Within revPBE, the (001) surface of C49 TiSi2 (space group Cmcm) (7.1 Å film) (remark: doubtful: it includes the strain energy of another functional's geometry) is found to have a surface energy of 1.52 J/m2.

A neutral interstitial H atom in trigonal selenium (relative to the pure elements, supercell of 27 atoms) was studied in PBE+D4 (remark: doubtful: it includes the strain energy of another functional's geometry), where its defect formation energy equals 1.08 eV.

Within MACE-MPA-0 (machine-learned potential), the (101) surface of PdNi2 (space group I4/mmm) (5.2 Å film) is found to have a surface energy of 1.90 J/m2.

Within r2SCAN meta-GGA, a substitutional Pb impurity at the Sb site in half-Heusler yttrium platinum antimonide (1 out of 8) (remark: doubtful: it includes the strain energy of another functional's geometry) is found to have a substitution energy of 1.06 eV.

ZrSnS2Se2 (space group Pm) was studied in PET-OMAD-S+D3(BJ) (machine-learned potential), where its lowest optical phonon at the zone centre (negative if imaginary) equals 53.62 cm⁻¹.

the Al₃Sb₂P(100) surface (space group I-4m2) (d_slab = 8.5 Å) was studied in HSE06 hybrid DFT, where its computed band gap equals 1.33 eV.

The (010) surface of MgZnO2 (space group Cm) (5.0 Å film) was studied in DFT (PBE), where its ionization energy equals 5.63 eV.

the ordered Al₀.₂Sc₀.₈N(100) surface (space group I4/m) (d_slab = 13.9 Å) was studied in DFT (PBEsol), where its ionization energy equals 3.70 eV.

the corundum-type indium sesquioxide(0001) surface (d_slab = 9.8 Å) was studied in DFT (PBE), where its electron affinity equals 5.02 eV. Measurements on In2O3 (Ia-3) find an electron affinity of 4.3 eV.

Within DFT (PBEsol), a neutral Zn vacancy (site 3 of 3) in Cd3Zn3S5Se (space group P3m1) (36-atom cell) is found to have a mean outward shift of the defect site's first shell of neighbours of 0.041 Å and a largest shift of a host atom of 0.254 Å.

A neutral S vacancy in ordered In₀.₇₅Ga₀.₂₅Se₀.₇₅S₀.₂₅ (space group P3m1) (32 atoms per supercell) was studied in HSE06@PBE, where its computed widest gap near the Fermi level equals 0.778 eV and its computed gap between filled and empty levels equals 0.778 eV.

Within DFT (PBE), the WAl₁₂(001) surface (space group Im-3) (d_slab = 7.6 Å) is found to have a computed band gap of 0.00 eV.

A freestanding sheet of ordered TiS₀.₅Te₀.₅Se was studied in DFT-LDA (remark: doubtful: the cell and its end members may not have kept one structure), where its energy of mixing from Ti2SSe3 and Ti2STe3 as such sheets equals 2.771 meV/atom.

The (0001) surface of β-Si3N4 (space group P63/m) (5.8 Å film) was studied in DFT (PBE) (remark: doubtful: it includes the strain energy of another functional's geometry), where its surface energy equals 2.62 J/m2. Experimentally, Si3N4 (phase not stated) has a mean surface energy of 1.8 J/m² (clean powder).

Within r²SCAN+rVV10, the neutral Zn self-interstitial in Hf₃ZnN (space group Cmcm) (relative to the pure elements, supercell of 30 atoms) is found to have a defect formation energy of 3.12 eV.

Within rev-vdW-DF2, a substitutional N impurity at the O site (next to 2 Ir and 1 Ru) in HfRu₂IrO₈ (space group P2/m) (12.5% N doping) is found to have a density of states within about 0.4 eV of the Fermi level of 0.551 states/eV per atom.